{"formula": "potassium thallium iodide (KTlI2)", "sg": "No. 166", "case": "(11-20) surface plane, film 12.3 angstroms in thickness", "xc": "HSE06 hybrid DFT", "IP [eV]": 5.69}